formula & space group & system & theory & remark & result \\
\hline
Nb5Ag & P4/mmm & - & GGA-PBEsol & - & atomic volume 18 Å^3/atom \\
BiInS3 & P21/m, monoclinic & - & PET-OMat-S (machine-learned potential) & - & atomic volume 27 Å^3/atom \\
Ni3P4PdRu4 & P-43m, cubic & - & BEEF-vdW & - & Voigt–Reuss–Hill shear modulus 83.37 GPa; polycrystalline Young's modulus (Hill) 220.5 GPa; highest Γ-point phonon frequency of the simulation cell 435.9 cm⁻¹; ΔE_mix vs. F-43m RuPdP and F-43m RuNiP 14.29 meV per atom; VRH Poisson's ratio 0.323; polycrystalline longitudinal sound velocity 6.201 km/s \\
MgTi2Pd3 & P4/mmm & - & GGA-PBEsol & - & atomic volume 15 Å^3/atom \\
Sr2Mn2OS2F2 & I4/mmm & - & r2SCAN meta-GGA & without LO-TO splitting & maximum zone-center phonon frequency (no LO-TO splitting) 485 cm⁻¹ \\
LaScCuSi2 & I-4m2 & - & LAK & doubtful: it includes the strain energy of another functional's geometry & ΔHf -0.6 eV atom⁻¹ \\
IrMg2Pd & Fm-3m, cubic & - & DFT-LDA & - & theoretical band gap 0.0 eV \\
Ba2IrO4 & I4/mmm & +2.4% shear strain between [100] and [001] & PET-OMat-S (machine-learned potential) & - & min. optical phonon freq. at Γ (imag. as negative) 90.47 cm⁻¹ \\
CoIr3 & Pm-3m, cubic & keeping the Ir3Rh lattice & GGA-PBEsol & - & mean density of states in a window of roughly ±0.2 eV centred on EF 1.557 states/eV per atom; largest atomic spin magnetic moment 0.000 μB; directionally averaged bare plasma frequency 8.114 eV; product of resistivity and electron mean free path, averaged over directions 4.017 10⁻¹⁶ Ω m² \\
Cl3Cs2IPb & I4mm, tetragonal & - & r2SCAN meta-GGA & - & theoretical band gap 3.0 eV \\
AsGa4In2NP4 & P1, triclinic & +1% biaxial strain parallel to (100) & GGA-PBEsol & without LO-TO splitting & maximum zone-center phonon frequency (no LO-TO splitting) 525 cm⁻¹ \\
B2Nb4PSn & P-6m2, hexagonal & - & r2SCAN meta-GGA & - & atomic volume 15 Å^3/atom \\
Au3Ta2 & P4/nmm, tetragonal & - & MACE-MPA-0 (machine-learned potential) & - & ΔHf 0.0 eV atom⁻¹ \\
Na2TiCrTe4 & P2/m & - & r2SCAN meta-GGA & - & min. optical phonon freq. at Γ (imag. as negative) 55.49 cm⁻¹ \\
AuHf2Mn & P4/mmm, tetragonal & - & PET-OMat-S (machine-learned potential) & - & min. optical phonon freq. at Γ (imag. as negative) 75.43 cm⁻¹ \\
ordered GeSe0.25Te0.75 & P4/mmm, tetragonal & - & GGA-PBEsol & - & Voigt–Reuss–Hill shear modulus 41.13 GPa; polycrystalline Young's modulus (Hill) 99.47 GPa; c11 108.5 GPa; c12 60.13 GPa; c13 2.70 GPa; c33 164.8 GPa \\
BaSr2Ca3 & P4/mmm & - & r2SCAN meta-GGA & - & mean density of states in a window of roughly ±0.4 eV centred on EF 1.405 states/eV per atom \\
ordered In0.5Ga0.5AsO4 & C2, monoclinic & - & HSE06+BSE & - & EB of the lowest-lying direct exciton 0.985 eV; real part of the complex refractive index at 589 nm with excitonic effects 1.784 \\
TiIr3O8 & R-3 & - & TPSS & - & mean density of states in a window of roughly ±0.4 eV centred on EF 0.452 states/eV per atom \\
Cd2S2SeZn & Imm2, orthorhombic & - & HSE06 hybrid DFT & - & theoretical band gap 2.0 eV \\
GeLuS & P4/nmm, tetragonal & - & LDA (VWN) & - & theoretical band gap 0.0 eV \\
A15 IrNb3 & - & - & r2SCAN meta-GGA & - & min. optical phonon freq. at Γ (imag. as negative) 112.9 cm⁻¹ \\
BaLi2Se2 & I4/mmm, tetragonal & - & GGA-PBEsol & without LO-TO splitting & maximum zone-center phonon frequency (no LO-TO splitting) 391 cm⁻¹ \\
Hf2N3Ta & C2/m, monoclinic & - & r2SCAN meta-GGA & - & atomic volume 11 Å^3/atom \\